CaCO3(0001)/YOF(0001) stack
functional: r2SCAN+rVV10 with HSE06 band edges
VBO (CaCO3 − YOF): 0.44 eV
CBO (CaCO3 − YOF): 0.92 eV

film of tetragonal PbTiO3(100) on SbI3(01-12)
functional: r2SCAN+rVV10
ideal work of separation (W_sep): 0.27 J/m2
shortest interfacial contact distance: 3.08 Å
interfacial dipole shift: 0.36 eV

Co(0001)/ZrO2(100) (polar orthorhombic hafnia type) interface
functional: r2SCAN+rVV10
equilibrium interface separation deq: 1.51 Å

LaS deposited on 4H-SiC(0001)
functional: r2SCAN with HSE06 band edges
remark: this method failed its lab check
Schottky barrier height for electrons: 0.85 eV
Schottky barrier height for holes: 2.28 eV

AuCu3 deposited on β-Ga2O3(100)
functional: r2SCAN with HSE06 band edges
remark: this method failed its lab check
Schottky barrier height for electrons: 0.87 eV
Schottky barrier height for holes: 3.31 eV

film of HfS3(001) on IrF3(10-14)
functional: r2SCAN+rVV10
ideal work of separation (W_sep): 1.58 J/m2
shortest interfacial contact distance: 2.20 Å
interfacial dipole shift: -2.33 eV

P substituting for Si at the TiSi(101)/Si(001) interface, at a coverage of 1.69 × 10¹⁴ atoms cm⁻²
functional: HSE06
remark: an idealized interface; the same calculation in r2SCAN failed its lab check
energy of the substitutional solute deep inside the Si region, relative to the primary interface site: 1.00 eV
E(Si site, 3rd atomic layer of Si) − E(main interface site): 0.50 eV
energy on the Si site in the first atomic layer of TiSi relative to the main interface site: 0.04 eV
E_rel (Si site, TiSi atomic layer 2, main interface site = 0): 0.00 eV
ΔE (substituting for Si in bulk TiSi, relative to the main interface site): -0.03 eV

P63/mmc AgCoO2(10-10) on F-43m AlAs(110)
functional: r2SCAN+rVV10
ideal work of separation (W_sep): 1.22 J/m2
shortest interfacial contact distance: 1.80 Å
interfacial dipole shift: -0.08 eV

junction between In0.25Al0.75As0.4375P0.5625 and In0.0625Ga0.9375As (substrate: GaAs(001))
functional: HSE06 + spin-orbit coupling
CBO (In0.0625Ga0.9375As − In0.25Al0.75As0.4375P0.5625): -0.151 eV
VBO (In0.25Al0.75As0.4375P0.5625 − In0.0625Ga0.9375As): -0.674 eV
calculated Eg(In0.25Al0.75As0.4375P0.5625): 2.017 eV
calculated Eg(In0.0625Ga0.9375As): 1.191 eV

interface between amorphous Si0.7Al0.3O1.35N0.34 and GaN
functional: r2SCAN with hybrid band edges
remark: a learned potential made the glass; this method failed a lab check: barrier for electrons
conduction-edge offset (Si0.7Al0.3O1.35N0.34 minus GaN): 3.638 eV

GdB6 deposited on 3C-SiC(110)
functional: r2SCAN with HSE06 band edges
remark: this method failed its lab check; 4f levels left out
Schottky barrier height for electrons: 0.46 eV
Schottky barrier height for holes: 1.76 eV

RuAl on AlSb(110)
functional: r2SCAN
γ_int: 0.71 J/m2

film of BAs(110) on GdNbO4(110)
functional: r2SCAN+rVV10
ideal work of separation (W_sep): 0.83 J/m2
shortest interfacial contact distance: 1.46 Å
interfacial dipole shift: 1.57 eV

TaOsTe4 in bilayer form
functional: r2SCAN+rVV10
remark: this method failed a lab check: work of separation
work of adhesion (Wad): 0.361 J/m2

junction between Si0.125Ge0.875 and Si0.5Ge0.5 (substrate: Si0.5Ge0.5(001))
functional: HSE06 + spin-orbit coupling
CBO (Si0.5Ge0.5 − Si0.125Ge0.875): -0.204 eV
VBO (Si0.125Ge0.875 − Si0.5Ge0.5): 0.396 eV
calculated Eg(Si0.125Ge0.875): 0.777 eV
calculated Eg(Si0.5Ge0.5): 0.968 eV

film of LaSn3(100) on MgTi2O5(001)
functional: r2SCAN+rVV10
shortest interfacial contact distance: 2.29 Å
interfacial dipole shift: -0.79 eV